Simulation summary

Crystal, Symmetry, Theory, Shear modulus [GPa], Young's modulus [GPa]
ThCe3SrBa2RaAs8, C2/m, r2SCAN+rVV10, 34, 86
Fe5NbO10, P-1, r2SCAN+U, 82, 215
Cu5ZnGe6O18, P2/m, r2SCAN, 29, 72
Zn2Cu, Cmcm, r2SCAN+rVV10, 51, 135